r2SCAN run on VWMoPd in P4mm, P4mm order with 43% unlike pairs finished: mean atomic volume = 14.9 Å³ per atom
PET-OMAD-S (machine-learned potential) run on Al2ScIn2N5 in I-4m2 finished: K_0 = 158 GPa
PET-OMAD-S (machine-learned potential) run on Ru2P2SeS in P-1, P-1 configuration, 57% heteroatomic pairs finished: mean atomic volume = 15.4 Å³ per atom
PET-OMat-S (machine-learned potential) run on CaPb2NP in P4/mmm finished: mean atomic volume = 23.6 Å³ per atom